Simulation summary

At the PBEsol on rescaled r2SCAN geometries level, the Cl interstitial in Pd2Si [P-62m] (lowest-energy site, Cl coordinated by 9 Pd and 2 Si, host Si atoms relaxed off their lattice sites, Cl2(g) reference) (remark: not checked against measurements) shows a dissolution energy neglecting zero-point vibrations of 2.52 eV and an E_sol incl. r2SCAN ZPE of 2.54 eV.
At the r2SCAN meta-GGA level, the Ga interstitial in Mo2C [Pbcn] (remark: not checked against measurements) shows a Ga defect formation energy (reference: elemental bulk Ga) of 4.54 eV.
At the PBEsol on r2SCAN geometries level, germanium interstitial in amorphous TaB2 (largest-void insertion with ionic relaxation, mean of the per-site values) (remark: not checked against measurements; a learned potential made the glass) shows a solution energy with respect to elemental bulk Ge of 1.49 eV.
According to r2SCAN meta-GGA, He bound to the Au vacancy in Al2Au [Fm-3m] (He adjacent to 8 Al and 5 Au, E_f(vacancy) included, reference states: He gas for the solute, pure Au for the removed atom) (remark: not checked against measurements; a site further from the vacancy may bind it more) has a dissolution energy neglecting zero-point vibrations of 4.25 eV and a ZPE-corrected solution energy of 4.35 eV.
At the RPBE on r2SCAN geometries level, Sb on Al's site in ScAl [Pm-3m] (rich limits set by the pure elements or spontaneous vacancies, ignoring other compounds) (remark: not checked against measurements) shows a defect formation energy of dissolved Sb, Sc-rich chemical potentials, bulk Sb reference of -0.55 eV and a defect formation energy of dissolved Sb, Al-rich chemical potentials, bulk Sb reference of 0.31 eV.
According to HSE06 on r2SCAN geometries, an extra Ag atom in phosphosilicate glass with one P to eight Si (charge 0, mean over cells' lowest sites) (remark: not checked against measurements; the glass is a bond-switching model) has an insertion energy relative to an isolated Ag atom of 0.15 eV.
At the r2SCAN meta-GGA level, P bound to the Mo vacancy in Mo3Si [Pm-3n] (P adjacent to 6 Mo and 3 Si, including the cost of creating the Mo vacancy, relative to gas-phase P2 and pure molybdenum) (remark: not checked against measurements) shows a dissolution energy neglecting zero-point vibrations of 0.43 eV and a ZPE-corrected solution energy of 0.45 eV.
At the PBE0-D3(BJ) on r2SCAN+rVV10 geometries level, one N2 molecule in Y2Si2O7 (amorphous) (guest in the most stable position of one cell, its centre 2.6 Å from the nearest atom of the empty glass, nearest guest–host pair N–O at 2.52 Å) (remark: not checked against measurements; a learned potential made the glass) shows a solution energy (relative to the free gas, negative if bound) of 0.28 eV.
At the optB86b-vdW on r2SCAN geometries level, Bi replacing Ti in Ti5Si3 [P63/mcm] (most favorable crystallographically distinct site, rich conditions limited only by the pure elements or spontaneous vacancies, no other intermetallics or compounds included) (remark: not checked against measurements) shows a defect formation energy of dissolved Bi, Ti-rich chemical potentials, bulk Bi reference of 3.28 eV and a defect formation energy of dissolved Bi, Si-rich chemical potentials, bulk Bi reference of 2.04 eV.
According to r2SCAN meta-GGA, interstitial Li in NbC [Fm-3m] (remark: not checked against measurements) has a Li defect formation energy (reference: elemental bulk Li) of 3.79 eV.
At the PBE0-D3(BJ) on r2SCAN+rVV10 geometries level, one CO molecule in amorphous GeS2 (at one cell's lowest site, centred 3.04 Å from the nearest atom of the undisturbed glass, closest contact O to S 3.13 Å) (remark: not checked against measurements; a learned potential made the glass) shows a solution energy (relative to the free gas, negative if bound) of -0.20 eV.
At the PBEsol on r2SCAN geometries level, Ti replacing Si in IrSi [Pnma] (rich limits from the elemental reference phases or the onset of spontaneous vacancy formation, neglecting secondary compound phases) (remark: not checked against measurements) shows a defect formation energy of dissolved Ti, Ir-rich chemical potentials, bulk Ti reference of -0.78 eV and a defect formation energy of dissolved Ti, Si-rich chemical potentials, bulk Ti reference of 0.67 eV.
According to rev-vdW-DF2 on r2SCAN+rVV10 geometries, one HCl molecule in amorphous GeSe2 (at one cell's lowest site, centred 3.51 Å from the nearest atom of the undisturbed glass, closest contact H to Se 2.40 Å) (remark: not checked against measurements; a learned potential made the glass) has a solution energy (relative to the free gas, negative if bound) of -0.48 eV.
According to RPBE on r2SCAN geometries, platinum interstitial in amorphous Ru46W28N26 (largest-void insertion with ionic relaxation, mean of the per-site values) (remark: not checked against measurements; a learned potential made the glass; an estimate, as the glass settled further at some sites) has a solution energy with respect to elemental bulk Pt of 0.62 eV.
According to RPBE on rescaled r2SCAN geometries, B trapped at a vacancy of Si in TiSi2 [Cmcm] (the lowest of the inequivalent Si sites, B next to 2 Si and 6 Ti, including the vacancy's formation, B taken from α-rhombohedral B, removed Si referred to the pure element) (remark: not checked against measurements) has a dissolution energy neglecting zero-point vibrations of 0.40 eV.
According to r2SCAN meta-GGA, S bound to the Si vacancy in VSi2 [P6222] (S with 5 V and 7 Si neighbors, incl. vacancy formation, μ_S from H2S with H2 released, μ_Si from pure Si) (remark: not checked against measurements) has a dissolution energy neglecting zero-point vibrations of 1.02 eV and a ZPE-corrected solution energy of 0.94 eV.
According to PBEsol on r2SCAN geometries, Bi replacing Cu in Al2Cu [I4/mcm] (remark: not checked against measurements) has a solution energy of Bi relative to bulk Bi and bulk Cu of 3.24 eV.
According to RPBE on rescaled r2SCAN geometries, F bound to the W vacancy in WC [P-6m2] (F adjacent to 2 W and 6 C, including the cost of creating the W vacancy, relative to gas-phase F2 and pure tungsten) (remark: not checked against measurements) has a dissolution energy neglecting zero-point vibrations of 5.51 eV and an E_sol incl. r2SCAN ZPE of 5.57 eV.
At the DD-PBE0 on r2SCAN geometries level, tin interstitial in amorphous Si2N2O (net charge 0, mean of per-cell minimum-energy sites) (remark: not checked against measurements; a learned potential made the glass; the guest binds to a flaw of the glass in some cells) shows an insertion energy relative to an isolated Sn atom of -1.39 eV.
At the r2SCAN meta-GGA level, the Si interstitial in TaN [P-62m] (remark: not checked against measurements; may not be converged with the cell's size; it pushes an atom of N off its site) shows a Si defect formation energy (reference: elemental bulk Si) of 6.65 eV.
According to r2SCAN meta-GGA, Re replacing Ti in TiRu [Pm-3m] (remark: not checked against measurements; may not be converged with the cell's size) has a solution energy of Re relative to bulk Re and bulk Ti of 2.59 eV.
At the r2SCAN meta-GGA level, Pt replacing Si in TiSi [Pnma] (rich limits from the elemental reference phases or the onset of spontaneous vacancy formation, neglecting secondary compound phases) (remark: not checked against measurements) shows a defect formation energy of dissolved Pt, Ti-rich chemical potentials, bulk Pt reference of -1.23 eV and a defect formation energy of dissolved Pt, Si-rich chemical potentials, bulk Pt reference of 0.38 eV.
According to r2SCAN meta-GGA, an extra Mo atom in hydrogenated amorphous silicon nitride (SiN:H) with 20% H (charge +1, Fermi level at mid-gap, mean over cells' lowest sites) (remark: not checked against measurements; the glass is a bond-switching model) has a solution energy with respect to elemental bulk Mo of 2.49 eV and an insertion energy relative to an isolated Mo atom of -3.13 eV.
At the PBEsol on r2SCAN geometries level, Fe replacing Zr in ZrB2 [P6/mmm] (rich limits from the elemental reference phases or the onset of spontaneous vacancy formation, neglecting secondary compound phases) (remark: not checked against measurements; may not be converged with the cell's size) shows a defect formation energy of dissolved Fe, Zr-rich chemical potentials, bulk Fe reference of 4.22 eV and a defect formation energy of dissolved Fe, B-rich chemical potentials, bulk Fe reference of 0.97 eV.
According to r2SCAN meta-GGA, In on Ru's site in RuSi [Pm-3m] (rich limits set by the pure elements or spontaneous vacancies, ignoring other compounds) (remark: not checked against measurements; may not be converged with the cell's size) has a defect formation energy of dissolved In, Ru-rich chemical potentials, bulk In reference of 4.59 eV and a defect formation energy of dissolved In, Si-rich chemical potentials, bulk In reference of 4.32 eV.
At the PBEsol on r2SCAN geometries level, an extra Pt atom in amorphous Ta39Al14N47 (relaxed from the largest voids, mean over sites) (remark: not checked against measurements; a learned potential made the glass; an estimate, as the glass settled further at some sites) shows a solution energy with respect to elemental bulk Pt of -0.15 eV.
At the r2SCAN+rVV10 on rescaled r2SCAN geometries level, Ar trapped at a vacancy in Ta [Im-3m] (Ar next to 9 Ta, including the vacancy's formation, Ar taken from Ar gas) (remark: not checked against measurements) shows a dissolution energy neglecting zero-point vibrations of 7.17 eV and an E_sol incl. r2SCAN ZPE of 7.20 eV.
At the r2SCAN+rVV10 on rescaled r2SCAN geometries level, S trapped at a vacancy of Ti in TiC [Fm-3m] (S next to 5 Ti and 6 C, host C displaced off the lattice sites, including the vacancy's formation, S taken from S2 gas, removed Ti referred to the pure element) (remark: not checked against measurements) shows a dissolution energy neglecting zero-point vibrations of 5.20 eV and an E_sol incl. r2SCAN ZPE of 5.26 eV.